r2SCAN run on VMn3Pd12 in P4/mmm, no. 123 finished: states at the Fermi level per eV per atom of its element (V 3d) = 1.86, states at the Fermi level per eV per atom of its element (Mn 3d) = 0.17, states at the Fermi level per eV per atom of its element (Pd 4d) = 0.70
r2SCAN run on Ni8SbAs2 in C2/m, no. 12 finished: states at the Fermi level per eV per atom of its element (Ni 3d) = 0.47, states at the Fermi level per eV per atom of its element (Sb 5s) = 0.043, states at the Fermi level per eV per atom of its element (Sb 5p) = 0.27, states at the Fermi level per eV per atom of its element (As 4s) = 0.031, states at the Fermi level per eV per atom of its element (As 4p) = 0.20
r2SCAN run on Y3Cu4As4O2 in I4/mmm, no. 139 finished: states at the Fermi level per eV per atom of its element (Y 4d) = 0.11, states at the Fermi level per eV per atom of its element (Cu 3d) = 0.15, states at the Fermi level per eV per atom of its element (As 4s) = 0.015, states at the Fermi level per eV per atom of its element (As 4p) = 0.44, states at the Fermi level per eV per atom of its element (O 2p) = 0.026
r2SCAN+rVV10 run on Ba3Sn2Sb4 in C2/m, no. 12 finished: states at the Fermi level per eV per atom of its element (Ba 5d) = 0.13, states at the Fermi level per eV per atom of its element (Sn 5s) = 0.096, states at the Fermi level per eV per atom of its element (Sn 5p) = 0.13, states at the Fermi level per eV per atom of its element (Sb 5s) = 0.011, states at the Fermi level per eV per atom of its element (Sb 5p) = 0.23
r2SCAN run on HfZrGa2 in Amm2, no. 38 finished: states at the Fermi level per eV per atom of its element (Hf 5d) = 0.81, states at the Fermi level per eV per atom of its element (Zr 4d) = 0.86, states at the Fermi level per eV per atom of its element (Ga 4s) = 0.004, states at the Fermi level per eV per atom of its element (Ga 4p) = 0.12
r2SCAN run on MnPd14Zn in Amm2, no. 38 finished: states at the Fermi level per eV per atom of its element (Mn 3d) = 0.16, states at the Fermi level per eV per atom of its element (Pd 4d) = 1.10, states at the Fermi level per eV per atom of its element (Zn 3d) = 0.007
r2SCAN run on RhPt2Zn5 in I4/mmm finished: states at the Fermi level per eV per atom of its element (Rh 4d) = 0.39, states at the Fermi level per eV per atom of its element (Pt 5d) = 0.16, states at the Fermi level per eV per atom of its element (Zn 3d) = 0.008
r2SCAN run on FeNi2 in Cm finished: states at the Fermi level per eV per atom of its element (Fe 3d) = 0.51, states at the Fermi level per eV per atom of its element (Ni 3d) = 0.77
r2SCAN run on Zr5GaSb3 in P63/mcm finished: states at the Fermi level per eV per atom of its element (Zr 4d) = 0.56, states at the Fermi level per eV per atom of its element (Ga 4s) = 0.013, states at the Fermi level per eV per atom of its element (Ga 4p) = 0.11, states at the Fermi level per eV per atom of its element (Sb 5s) = 0.010, states at the Fermi level per eV per atom of its element (Sb 5p) = 0.079
r2SCAN run on CaLaPd5As2 in P4/mmm, no. 123 finished: states at the Fermi level per eV per atom of its element (Ca 3d) = 0.094, states at the Fermi level per eV per atom of its element (La 5d) = 0.27, states at the Fermi level per eV per atom of its element (La 4f) = 0.039, states at the Fermi level per eV per atom of its element (Pd 4d) = 0.16, states at the Fermi level per eV per atom of its element (As 4s) = 0.034, states at the Fermi level per eV per atom of its element (As 4p) = 0.22
r2SCAN run on SrPtAl3 in Pnma, no. 62 finished: states at the Fermi level per eV per atom of its element (Sr 4d) = 0.37, states at the Fermi level per eV per atom of its element (Pt 5d) = 0.15, states at the Fermi level per eV per atom of its element (Al 3p) = 0.29
r2SCAN run on Mg7Rh in R-3m, no. 166 finished: states at the Fermi level per eV per atom of its element (Rh 4d) = 0.52
r2SCAN run on SrCu2Al3 in Cmcm, no. 63 finished: states at the Fermi level per eV per atom of its element (Sr 4d) = 0.31, states at the Fermi level per eV per atom of its element (Cu 3d) = 0.052, states at the Fermi level per eV per atom of its element (Al 3p) = 0.19
r2SCAN run on BaRh2Sn2 in I4/mmm finished: states at the Fermi level per eV per atom of its element (Ba 5d) = 0.27, states at the Fermi level per eV per atom of its element (Rh 4d) = 0.32, states at the Fermi level per eV per atom of its element (Sn 5s) = 0.032, states at the Fermi level per eV per atom of its element (Sn 5p) = 0.28
r2SCAN+U run on Sr4MgFe3O12 in Im-3m finished: states at the Fermi level per eV per atom of its element (Sr 4d) = 0.018, states at the Fermi level per eV per atom of its element (Fe 3d) = 0.10, states at the Fermi level per eV per atom of its element (O 2p) = 0.41
r2SCAN run on Nb2(PO4)3 in C2/c, no. 15 finished: states at the Fermi level per eV per atom of its element (Nb 4d) = 0.99, states at the Fermi level per eV per atom of its element (P 3p) = 0.041, states at the Fermi level per eV per atom of its element (O 2p) = 0.043